Computed values

LiBa2GaS4 (P21/m, monoclinic); r²SCAN+rVV10 and r²SCAN; frequency of the strongest IR mode 362 cm-1; intensity of the strongest infrared line 479 km/mol; ΣI_IR 3003 km/mol; highest infrared-active longitudinal optical mode frequency 448 cm-1
ErCu3O2(SeO3)2Cl (Pmmn, orthorhombic); r²SCAN and HSE06; frequency of the strongest IR mode 681 cm-1; intensity of the strongest infrared line 1202 km/mol; ΣI_IR 6369 km/mol; highest infrared-active longitudinal optical mode frequency 824 cm-1
Ba2ZnTeO6 (Fm-3m, cubic); r2SCAN; frequency of the strongest IR mode 594 cm-1; intensity of the strongest infrared line 2547 km/mol; ΣI_IR 7006 km/mol; highest infrared-active longitudinal optical mode frequency 681 cm-1
Sr3P6O6N8 (P-3, trigonal); r2SCAN; frequency of the strongest IR mode 875 cm-1; intensity of the strongest infrared line 6607 km/mol; ΣI_IR 23317 km/mol; highest infrared-active longitudinal optical mode frequency 1273 cm-1
Na3MoO3F3 (R3, rhombohedral); r2SCAN; frequency of the strongest IR mode 835 cm-1; intensity of the strongest infrared line 1654 km/mol; ΣI_IR 3380 km/mol; highest infrared-active longitudinal optical mode frequency 937 cm-1
pyrite-type CdSe2 (Pa-3, cubic); r²SCAN+rVV10 and r²SCAN; frequency of the strongest IR mode 117 cm-1; intensity of the strongest infrared line 199 km/mol; ΣI_IR 396 km/mol; highest infrared-active longitudinal optical mode frequency 169 cm-1
Cs2TcF6 (P-3m1); r²SCAN and HSE06; frequency of the strongest IR mode 546 cm-1; intensity of the strongest infrared line 1128 km/mol; ΣI_IR 1969 km/mol; highest infrared-active longitudinal optical mode frequency 611 cm-1
SrAs (P-62m, hexagonal); r²SCAN+rVV10 and r²SCAN; frequency of the strongest IR mode 127 cm-1; intensity of the strongest infrared line 107 km/mol; ΣI_IR 310 km/mol; highest infrared-active longitudinal optical mode frequency 200 cm-1
Fe2GeO4 (I41/a, tetragonal); r²SCAN+U and PBEsol+U; frequency of the strongest IR mode 659 cm-1; intensity of the strongest infrared line 1299 km/mol; ΣI_IR 4213 km/mol; highest infrared-active longitudinal optical mode frequency 743 cm-1
Fe2HfF8 (I-42m, tetragonal); r²SCAN+U and HSE06; frequency of the strongest IR mode 468 cm-1; intensity of the strongest infrared line 1259 km/mol; ΣI_IR 3403 km/mol; highest infrared-active longitudinal optical mode frequency 598 cm-1
Ca2Ga2GeO7 (P21, monoclinic); r2SCAN; frequency of the strongest IR mode 676 cm-1; intensity of the strongest infrared line 590 km/mol; ΣI_IR 6492 km/mol; highest infrared-active longitudinal optical mode frequency 849 cm-1
Ba4CaTe5 (R-3m, rhombohedral); r²SCAN+rVV10 and r²SCAN; frequency of the strongest IR mode 100 cm-1; intensity of the strongest infrared line 581 km/mol; ΣI_IR 1684 km/mol; highest infrared-active longitudinal optical mode frequency 194 cm-1
WCl6 (P-3m1); r²SCAN+rVV10 and r²SCAN; frequency of the strongest IR mode 341 cm-1; intensity of the strongest infrared line 874 km/mol; ΣI_IR 1765 km/mol; highest infrared-active longitudinal optical mode frequency 407 cm-1
Ba2AgSb (Fm-3m); r²SCAN+rVV10 and r²SCAN; frequency of the strongest IR mode 97 cm-1; intensity of the strongest infrared line 1005 km/mol; ΣI_IR 1006 km/mol; highest infrared-active longitudinal optical mode frequency 122 cm-1
BaZnO2 (P3121, trigonal); r2SCAN; frequency of the strongest IR mode 261 cm-1; intensity of the strongest infrared line 627 km/mol; ΣI_IR 2298 km/mol; highest infrared-active longitudinal optical mode frequency 630 cm-1
Li2MnF6 (P-3m1, trigonal); r²SCAN+U and HSE06; frequency of the strongest IR mode 590 cm-1; intensity of the strongest infrared line 856 km/mol; ΣI_IR 3158 km/mol; highest infrared-active longitudinal optical mode frequency 719 cm-1
CaLa4Si3O13 (P63, hexagonal); r2SCAN; frequency of the strongest IR mode 923 cm-1; intensity of the strongest infrared line 4534 km/mol; ΣI_IR 16743 km/mol; highest infrared-active longitudinal optical mode frequency 1002 cm-1
CoRh2O4 (Fd-3m); r²SCAN+U and HSE06; frequency of the strongest IR mode 523 cm-1; intensity of the strongest infrared line 3841 km/mol; ΣI_IR 4138 km/mol; highest infrared-active longitudinal optical mode frequency 646 cm-1
NaCa3RuO6 (R-3c, rhombohedral); r²SCAN and HSE06; frequency of the strongest IR mode 494 cm-1; intensity of the strongest infrared line 1649 km/mol; ΣI_IR 9935 km/mol; highest infrared-active longitudinal optical mode frequency 699 cm-1
MgHgZn2S4 (I-42m, tetragonal); r2SCAN; frequency of the strongest IR mode 258 cm-1; intensity of the strongest infrared line 937 km/mol; ΣI_IR 2562 km/mol; highest infrared-active longitudinal optical mode frequency 400 cm-1
NH4AlF4 (P42/mbc, tetragonal); r²SCAN+rVV10 and r²SCAN; frequency of the strongest IR mode 3288 cm-1; intensity of the strongest infrared line 1940 km/mol; ΣI_IR 5161 km/mol; highest infrared-active longitudinal optical mode frequency 3361 cm-1
ZnB2S4O16 (P21/c, monoclinic); r2SCAN; frequency of the strongest IR mode 880 cm-1; intensity of the strongest infrared line 2494 km/mol; ΣI_IR 17886 km/mol; highest infrared-active longitudinal optical mode frequency 1414 cm-1
bandylite (Cu[B(OH)4]Cl); r²SCAN and HSE06; frequency of the strongest IR mode 3501 cm-1; intensity of the strongest infrared line 3542 km/mol; ΣI_IR 8556 km/mol; highest infrared-active longitudinal optical mode frequency 3584 cm-1
YSiS3 (P21/c, monoclinic); r2SCAN; frequency of the strongest IR mode 530 cm-1; intensity of the strongest infrared line 335 km/mol; ΣI_IR 2264 km/mol; highest infrared-active longitudinal optical mode frequency 583 cm-1